NbN/Al0.67Sc0.33N/NbN stack in short circuit ((0001)-oriented wurtzite film, N-terminated (111) electrodes), 8 cation layers thick, ordered alloy with zigzag minority-cation chains, rock-salt NbN strained to match the film, abrupt single-domain model, interface with the polarization pointing away from it / r2SCAN+rVV10 (remark: not checked against measurements; the electrode is strained by up to 5.0%; an electrode reconstructed) / density of atomic contacts across the interface between film-side N and electrode-side Nb 7.2 per nm² / minimum d(N–Nb) across the interface (film N, electrode Nb) 1.97 Å / average N(film)–Nb(electrode) contact distance 1.97 Å / density of atomic contacts across the interface between film-side Sc and electrode-side N 3.6 per nm² / minimum d(Sc–N) across the interface (film Sc, electrode N) 2.52 Å / average Sc(film)–N(electrode) contact distance 2.52 Å
short-circuited Nb(110)/wurtzite Al0.67Sc0.33N(0001)/Nb(110) capacitor, 8 cation planes thick, ordered alloy with zigzag chains of the rarer cation, bcc Nb strained to fit the film, abrupt single-domain model, at the interface that the polarization points away from / r2SCAN+rVV10 (remark: not checked against measurements; the electrode is strained by up to 5.1%) / density of atomic contacts across the interface between film-side N and electrode-side Nb 19.3 per nm² / minimum d(N–Nb) across the interface (film N, electrode Nb) 2.06 Å / average N(film)–Nb(electrode) contact distance 2.36 Å / density of atomic contacts across the interface between film-side Al and electrode-side Nb 19.3 per nm² / minimum d(Al–Nb) across the interface (film Al, electrode Nb) 2.81 Å / average Al(film)–Nb(electrode) contact distance 3.07 Å